DFT results

PtCoWTi (space group Pmmm, #47), Ta_Ti center, 1 in 8 by optB88-vdW (remark: doubtful: it includes the strain energy of another functional's geometry) → energy of substitution 0.28 eV